LiCdAlS3 (Cm) by r2SCAN → atomic volume 21.4 Å3/atom
Pb2CdSnTe4 (R3m) by BLYP (remark: doubtful: it relaxed to a cell whose proportions differ from the given one's by over 8%) → atomic volume 38.9 Å3/atom